First-principles data

According to rev-vdW-DF2, the reaction Mo((CH3)3CN)2(CH3)Cl* + H* → Mo((CH3)3CN)2Cl* + CH4* on Mo(110) (remark: this method missed its lab check; a ligand is bound by another atom than usual; further bonds break past the saddle) has an ETS − EIS, with the reactants adsorbed separately as the initial state of 1.10 eV.
According to RPBE//rev-vdW-DF2, the reaction CHCHCCH2O* + O* → CCHCCH2O* + OH* on the Ru(10-11) surface has an ETS − EIS, with the reactants adsorbed separately as the initial state of 1.41 eV.